crystal; symmetry; case; method; remark; result
C; -; B substituting for C in a sheet, 5.56% B; PBE; doubtful: the moment doesn't fit the electron count, so bands are partly filled on this k-mesh; "net spin magnetization integrated over the cell 0.556 μB; largest atomic spin magnetic moment 0.030 μB"
Cd3SeTe2; Cm, #8; As(Se), 1 in 5; HSE06; doubtful; net spin magnetization integrated over the cell 1 μB
Co2P (dicobalt phosphide); I4/mmm, #139; v(P) (q = 0), under +1.5% of biaxial strain in the (001) plane, 24-atom cell; LDA; -; "net spin magnetization integrated over the cell 2.67 μB; largest atomic spin magnetic moment 0.299 μB"
TiPb2S6; P-3m1, #164; N(S) (site 1 of 3), 16.7% N; PBEsol; doubtful: the moment doesn't fit the electron count, so bands are partly filled on this k-mesh; "net spin magnetization integrated over the cell 0.891 μB; largest atomic spin magnetic moment 0.446 μB"
MgZnCl4; C2/m, #12; Ga(Zn), 16.7% Ga; PBE+D3; -; "net spin magnetization integrated over the cell 1 μB; largest atomic spin magnetic moment 0.340 μB"
Y2PF3; Cmmm, #65; v(P) (q = 0), 24-atom cell; r2SCAN; doubtful: the moment doesn't fit the electron count, so bands are partly filled on this k-mesh; "net spin magnetization integrated over the cell 0.776 μB; largest atomic spin magnetic moment 0.118 μB"
InGaSeTe; P3m1, #156; As(Te) (site 2 of 4), 25% As; LDA; doubtful; "net spin magnetization integrated over the cell 0.053 μB; largest atomic spin magnetic moment 0.011 μB"
Ga2SeS; P-6m2; Cd substituting for Ga (next to 1 Ga and 3 Se), 1 in 16; r2SCAN; doubtful: the moment doesn't fit the electron count, so bands are partly filled on this k-mesh; "net spin magnetization integrated over the cell 0.590 μB; largest atomic spin magnetic moment 0.033 μB"
MgCd2Zn3O6; P3m1, #156; Ag(Zn) (site 2 of 3), 1 in 9; rSCAN; doubtful: the moment doesn't fit the electron count, so bands are partly filled on this k-mesh; "net spin magnetization integrated over the cell 0.750 μB; largest atomic spin magnetic moment 0.230 μB"
willemite-II silicon nitride; -; O(N), 1 in 16; HSE06; doubtful; "net spin magnetization integrated over the cell 0.000 μB; largest atomic spin magnetic moment 0.000 μB"
2H-germanium; -; Ge(i) (q = 0), 48-atom cell; PBEsol; doubtful; "net spin magnetization integrated over the cell 0.470 μB; largest atomic spin magnetic moment 0.074 μB"
Ge3Si3N8; Pm, #6; Al(Ge) (site 2 of 3), 1 in 6; vdW-DF; doubtful: the moment doesn't fit the electron count, so bands are partly filled on this k-mesh; "net spin magnetization integrated over the cell 0.743 μB; largest atomic spin magnetic moment 0.220 μB"
MgCdZnO3; Cmc21, #36; N(O) (next to 1 Cd, 1 Mg and 2 Zn), 16.7% N; PBE; -; net spin magnetization integrated over the cell 1 μB
cubic potassium antimonide; -; v(K) (q = 0) (next to 8 K), 32-atom cell; PBE; doubtful; "net spin magnetization integrated over the cell 0.000 μB; largest atomic spin magnetic moment 0.000 μB"
GeSb2S2Te2; R3m, #160; v(Sb) (q = 0) (next to 6 Te), 28-atom cell; rVV10; doubtful; "net spin magnetization integrated over the cell 0.300 μB; largest atomic spin magnetic moment 0.040 μB"
CaCd2P2; P-3m1, #164; Si(P), 1 in 12; LDA; doubtful; "net spin magnetization integrated over the cell 0.000 μB; largest atomic spin magnetic moment 0.000 μB"
In2PAs; P-4m2, #115; v(As) (q = 0), 32-atom cell; revPBE; doubtful: the moment doesn't fit the electron count, so bands are partly filled on this k-mesh; "net spin magnetization integrated over the cell 0.808 μB; largest atomic spin magnetic moment 0.029 μB"
KS (dipotassium disulfide); P-62m, #189; Br(S) (site 2 of 2), 5.56% Br; PBEsol; doubtful; "net spin magnetization integrated over the cell 0.492 μB; largest atomic spin magnetic moment 0.310 μB"
HfZrO4 (HZO); I41/a, #88; v(Zr) (q = 0), 24-atom cell; PBE; -; "net spin magnetization integrated over the cell 3.998 μB; largest atomic spin magnetic moment 0.565 μB"
cobalt aluminate spinel; -; Al(Co) (q = 0), 28-atom cell; PBE; doubtful: the moment doesn't fit the electron count, so bands are partly filled on this k-mesh; "net spin magnetization integrated over the cell 2.774 μB; largest atomic spin magnetic moment 2.358 μB"
HfGeZrTiO8; Pm, #6; N(O) (next to 1 Hf and 2 Ti), 6.25% N; BLYP; -; "net spin magnetization integrated over the cell 0.999 μB; largest atomic spin magnetic moment 0.508 μB"
Si (silicon); I-43m, #217; P(Si) (site 2 of 4), 4.35% P; SCAN; doubtful; "net spin magnetization integrated over the cell 0.000 μB; largest atomic spin magnetic moment 0.000 μB"
KFeTe2; C2/c, #15; Ni(Fe), under +3% of biaxial strain in the (010) plane, 1 in 8; r2SCAN; -; "net spin magnetization integrated over the cell 2 μB; largest atomic spin magnetic moment 3.332 μB"
SiGe; P3m1, #156; v(Ge) (q = 0), 36-atom cell; PW91; doubtful; "net spin magnetization integrated over the cell 0.498 μB; largest atomic spin magnetic moment 0.092 μB"
HfTiO4; P21/m; neutral Hf vacancy, 24-atom cell; r2SCAN; doubtful; "net spin magnetization integrated over the cell 2 μB; largest atomic spin magnetic moment 1.236 μB"
rutile MnF2; P42/mnm; neutral Li interstitial, 24-atom cell; revPBE; doubtful; "net spin magnetization integrated over the cell 0.008 μB; largest atomic spin magnetic moment 4.385 μB"
LaY2ScO6; R3; Zr substituting for Y (site 2 of 2), 1 in 6; PBE; -; "net spin magnetization integrated over the cell 1 μB; largest atomic spin magnetic moment 0.225 μB"
Ti2SiGeO8; Immm, #71; Ta(Ti), 1 in 6; LDA; doubtful; "net spin magnetization integrated over the cell 0.249 μB; largest atomic spin magnetic moment 0.064 μB"
WMoO6; P4cc, #103; Ta(W), 1 in 4; LDA; doubtful; "net spin magnetization integrated over the cell 0.498 μB; largest atomic spin magnetic moment 0.039 μB"
2H-aluminum nitride; -; Al(i) (q = 0), 48-atom cell; PBEsol; doubtful: the moment doesn't fit the electron count, so bands are partly filled on this k-mesh; "net spin magnetization integrated over the cell 0.853 μB; largest atomic spin magnetic moment 0.030 μB"
Cs2Rb2Cl3Br; Pmm2, #25; Te(Cl) (next to 4 Br, 2 Cl, 4 Cs and 4 Rb), under +0.8% of biaxial strain in the (100) plane ({110} on the underlying tetragonal axes), 16.7% Te; PBE+D3; doubtful; "net spin magnetization integrated over the cell 1 μB; largest atomic spin magnetic moment 0.656 μB"
Cd2ZnSeTe2; Imm2, #44; vanadium on the Zn site, 1 in 5; PBE; -; "net spin magnetization integrated over the cell 2.998 μB; largest atomic spin magnetic moment 2.765 μB"